First-principles data

| compound | case | method | remark | In 3d chemical shift in binding energy, referenced to the average of all In sites in the defect-free film [eV] |
|---|---|---|---|---|
| amorphous InGaZnO4 | In atom (neighbours O at 2.03, 2.10, 2.13, 2.13 and 2.30 Å; nearest metal Ga at 2.89 Å; 2.46 Å from the defect) at interstitial H (charge +1; as a hydroxyl; nearest metals In at 2.5 Å, Ga at 2.5 Å, Zn at 2.5 Å, In at 2.5 Å and In at 3.0 Å) | HSE06 ΔSCF on r²SCAN geometries | not checked against measurements; a learned potential made the glass; without the cell's charged background, about 0.2 eV higher per unit of positive charge | 0.27 |